With DFT (r2SCAN), we obtain for an O atom (bonded to 2 In and 1 Zn; 3.35 Å from the defect) at interstitial H (charge -1; as H on metal; nearest metals In at 1.9 Å, In at 2.0 Å, In at 3.6 Å, In at 3.7 Å and In at 3.7 Å) in amorphous InGaZnO4 with a low mass density of 5.53 g cm⁻³ (remark: such values missed their lab check; a learned potential made the glass; usually not the lowest form at this charge) a C_Q(¹⁷O) of 5.42 MHz and an EFG tensor asymmetry of 0.19.